formula, space group, system, method, rigidity modulus [GPa], Young's modulus E [GPa]
Fe2Al3, #139, NM calculation, r2SCAN, 118, 289
Hf2Zr3Ru4Pt2, #139, -, r2SCAN, 84, 221
Bi2MgO6 (magnesium bismuthate), #162, -, r2SCAN, 51, 133
OsSi2 (osmium disilicide), #12, -, r2SCAN, 148, 363